Crystal & Symmetry & System & Method & Result \\
\hline
TiTaSi2(010) surface & Immm, No. 71 & d_slab = 9.1 Å & DFT-LDA & computed band gap 0.00 eV \\
ordered Ga0.8Al0.2P & R3m, No. 160 & - & DFT (PBEsol) & second-order elastic constant C13 41.52 GPa; second-order elastic constant C33 173.3 GPa; second-order elastic constant C44 45.77 GPa; Poisson's ratio (Hill) 0.249; calculated Vickers hardness (empirical relation) 7.805 GPa; polycrystalline longitudinal sound velocity 6.380 km/s \\